- ZnInGaSe4 in I-4, #82: r2SCAN+rVV10 computed VBM–CBM gap 1.67 eV
- Ca7GaRu16O48 in P-31m, #162: DFT (r2SCAN) computed VBM–CBM gap 0.00 eV
- Ba2BiFeSe5 in Pnma, #62, neutral vacant Bi site (Va_{Bi}): r2SCAN+rVV10 change in total cell magnetization due to one vacancy 1 μB
- neodymium ferrite (NdFeO3) in Pnma, #62: r2SCAN+U (remark: 4f moments left out) maximum magnetic moment on an individual atom 3.93 μB, net magnetization 0.00 T, energy of the lowest non-ferromagnetic order relative to the ferromagnetic state -228 meV per magnetic atom [expt.: ordered moment 4.57 μB (for Fe, 43 K), saturation magnetisation 0.00616 T (orthoferrite, weak net moment of canted antiferromagnet)]
- BiSbS3 in Pnma: DFT (r2SCAN) r2SCAN electronic dielectric constant 11.60
- Sr2H2Te in P-3m1: r2SCAN+U ΔSCF, scaled to measurement predicted lowest Ce³⁺ 4f → 5d excitation energy 2.27 eV
- Sr2Ca(BO3)2 in C2/m, #12: DFT (r2SCAN) electron polaron level below the CBM 2.29 eV, electron self-trapping energy 0.43 eV, depth of the self-trapped electron level on B 2.29 eV
- palladium monoselenide (PdSe) in R-3m, #166: r2SCAN+rVV10 elastic shear modulus 18 GPa, E 51 GPa